CuZr₂Si (P2₁/m) / DFT-r2SCAN / C44 107 GPa / C55 68.1 GPa / C66 84.8 GPa / C15 5.3 GPa / C25 -13.5 GPa / C35 22.7 GPa